{"formula": "In3P2As (11-20) surface", "sg": "No. 156", "case": "4.2 Å slab", "xc": "LDA", "electron affinity [eV]": 3.88}